DFT results

[HSE] a-SiO2/a-InGaZnO4 stack (model 2), In atom (bonded to 1 N at 2.07 Å and 4 O at 2.12 to 2.21 Å; bonded to the added N; 1.2 Å into the amorphous InGaZnO4 from the interface) at an O vacancy with 2 N in place of 2 O beside it (charge 0; 2.6 Å into the amorphous InGaZnO4 from the interface) in a stack (remark: one small model of the interface; includes a wider rearrangement of the stack; atoms move off their sites): q_IAO(In) in the ground state = 1.17 e